First-principles data

r2SCAN gives a neutral O vacancy in Y5W2O12 (C2/m) (O-rich) a formation energy of 5.47 eV.

r2SCAN predicts that the titanium indium antimonide Ti₅In₂Sb (No. 140) has a net spin moment of 0.00 μ_B/atom.

r2SCAN gives Ta5B6 (Cmmm) a modulus of rigidity of 228 GPa and a Young's modulus of 549 GPa.

HSE06 predicts that thortveitite-type In2Ge2O7 (C2/m) has a calculated band gap of 3.83 eV. As measured, it has a band gap of 4.43 eV.

r²SCAN+rVV10 predicts that NaSCN (No. 62) has a calculated band gap of 4.50 eV.

r2SCAN gives CuIn₂AsS₂ (No. 119) a ρ of 5.08 g/cm3, an energy relative to competing phases of 34 meV/atom and a cohesive energy of the solid of 3.43 eV per atom.

RPBE predicts that the (111) surface plane of copper palladium oxide CuPdO₂ (No. 53) has an energy of oxygen adsorption with the revised Perdew–Burke–Ernzerhof (RPBE) functional of 2.39 eV, an energy of chlorine adsorption with the revised Perdew–Burke–Ernzerhof (RPBE) functional of -0.39 eV and a RPBE adsorption energy difference E_ads(O) − E_ads(Cl) of 2.78 eV.

r2SCAN predicts that the ε-Hf₃N₂ (011̄5) surface has a surface energy γ of 1.81 J/m2.

HSE06 gives Ag2MgSiTe4 (I-42m) a calculated band gap of 1.42 eV.

PBEsol gives the titanium nickel phosphide Ti₄Ni₂P₃ (No. 38) a ρ of 5.78 g/cm3, an energy relative to competing phases of 12 meV/atom and a density of states at the Fermi level of 0.58 per eV per atom.

an optimally tuned hybrid with spin-orbit coupling gives the sodium tin oxide Na₂Sn₄O₉ (No. 165) a calculated band gap of 4.28 eV.

the study of adsorption in HSE06+D4 (starting from r²SCAN+rVV10's structures) predicts that the (001) surface of CuTe2I (P21/c) has an E_ads of CO (HSE06+D4) of -0.15 eV.

MS2 gives the titanium nitride TiN a formation energy from the elements of -1.85 eV per atom. In the lab, TiN (Fm-3m) shows a formation enthalpy of -336.4 kJ/mol, or -1.7432 eV/atom (298 K, nonstoichiometric compound).

r²SCANh predicts that the lithium copper tantalum oxide Li₁₅CuTa₁₆O₄₈ (No. 2) has a volume of 11.1 Å^3/atom.

r2SCAN gives the (101̄1) surface plane of yttrium aluminum silicide Y₂Al₃Si (No. 166) a surface energy γ of 1.34 J/m2.

r²SCANh gives CaBe₈Cd₇Ge₁₆P₃₂ (No. 82) a calculated band gap of 1.75 eV.